interstitial C near the interface of nitrided SiO2 on the polar faces of 4H-SiC, 5.4 Å into the 4H-SiC from interface 2, the C face, (000-1), of 4H-SiC against nitrided SiO2, bonded to 1 C + 2 Si at charge +2, bonded to 4 Si at charge -2; DFT-HSE06 (remark: one site in one model; shallow levels aren't counted; the defect moves or rebonds away from this site; its depth differs with its charge); stable charge with the Fermi level at the VBM of 4H-SiC: 2 e; stable charge with the Fermi level at the CBM of 4H-SiC: -2 e